First-principles data

Task: estimate the HSE06 result for RbK₂I₃ (No. 164).
Answer: heat of formation -1.70 eV atom⁻¹